Calculated properties

Formula & Space group & System & Method & Remark & Result \\
\hline
MgCdZnSe$_3$ & Imm2 & substitutional Al impurity at the Zn site (AlZn), 1 in 5 & PBEsol & - & substitution energy 0.7 eV \\
NiZnAs & F$\bar{4}$3m & substitutional Co impurity at the Ni site (CoNi), 1 in 8 & HSE06 & doubtful: it includes the strain energy of another functional's geometry & substitution energy 1.2 eV \\
NaOsOCl$_4$ & C2/m & 2D slab, 1 layer & rev-vdW-DF2 & doubtful & magnetic moment per atom 0.1 μB per atom \\
stannite Cu2HgSiTe4 & I-42m & Hf substituting for Hg, 1 in 5 & r2SCAN+D3(BJ) & doubtful & total spin magnetic moment of the cell 0.500 μB; maximum local spin moment 0.308 μB \\
RuRh3 & I4/mmm & (100) surface, 7.5 Å film & r2SCAN & - & density of states N(E) averaged over approximately E$_F$ ± 0.2 eV 1.731 states/eV per atom \\
Y2NiF8 & C2/m & - & LDA & - & magnetic moment per atom 0.2 μB per atom \\
(001) Nb$_4$Au surface & C2/m & 10.8 Å film & HSE06 & - & density of states N(E) averaged over approximately E$_F$ ± 0.2 eV 0.781 states/eV per atom \\
(001) Ti$_2$NbSn surface & Cmcm & 4.7 Å film & PBEsol & doubtful: the cells may differ in a second way, such as a distortion that only some of them made, so their differences needn't come from the stated change & density of states N(E) averaged over approximately E$_F$ ± 0.2 eV 1.218 states/eV per atom \\
Sr$_2$Pd$_3$InGe$_4$ & C222 & substitutional Si impurity at the Ge site (SiGe) (site 2 of 3), 1 in 12 & r2SCAN & - & substitution energy -0.1 eV \\
Mo$_3$Ru$_2$Ni & P$\bar{6}$m2 & - & PBEsol & - & single-crystal elastic constant C33 498.1 GPa; single-crystal elastic constant C44 114.0 GPa; Poisson's ratio ν$_H$ in the Hill approximation 0.327; polycrystalline longitudinal sound velocity 6.269 km s⁻¹; transverse sound velocity v$_t$ of the polycrystalline aggregate 3.179 km s⁻¹; θ$_D$ from the mean sound velocity 441.4 K \\
(100) CaRuAsF surface & P4/nmm & 12.1 Å film & PBEsol & - & specific surface energy 1.4 J/m2 \\
Ru$_5$Co & R32 & neutral Co monovacancy (VCo), 24-atom cell, Ru-rich & LDA & doubtful: it includes the strain energy of another functional's geometry & defect formation enthalpy ΔH$_f$ 3.0 eV \\